Simulation summary

According to r²SCAN, CdP2H [P2/c] has a calculated smallest valence-to-conduction band separation at the same k-point of 1.86 eV.
According to r2SCAN+U, CaMn2O4 (calcium manganese oxide) [P-6] has a modulus of rigidity of 54 GPa and a Young's modulus (Y) of 140 GPa.